{"formula": "BaAl2HfO6", "sg": "P4/mmm, No. 123", "xc": "DFT-LDA", "calculated minimum direct band gap [eV]": 2.491}